With r2SCAN+rVV10//rev-vdW-DF2, we obtain for an Al(C2H5)3 adsorbate on Al-terminated Al3Ta(110) bearing 5.7 Br atoms nm⁻² (1.4 nm² cell) (remark: the same calculation in rev-vdW-DF2 missed its lab check on clean surfaces; an adsorbed state may be short-lived; it may split as it lands; it binds differently on the clean surface) an adsorption energy difference from the bare surface (positive if weaker) of 0.19 eV.

Calculations on one H2O molecule in amorphous CaMgSi2O6 (at one cell's lowest site, centred 2.16 Å from the nearest atom of the undisturbed glass, closest contact H to O 1.51 Å, at rest) with r2SCAN+rVV10 (remark: a learned potential made the glass; bonds of the glass change; for the intact gas, which may also react with the glass) yield a harmonic wavenumber ν̃ of the highest-frequency guest mode in a rigid glass matrix of 3650 cm-1, an ω_harm of the guest (2nd highest mode, fixed host) of 2670 cm-1, an ω_harm of the guest (3rd highest mode, fixed host) of 1590 cm-1, an ω_harm of the guest (4th highest mode, fixed host) of 1050 cm-1, an ω_harm of the guest (5th highest mode, fixed host) of 820 cm-1 and an ω_harm of the guest (6th highest mode, fixed host) of 580 cm-1.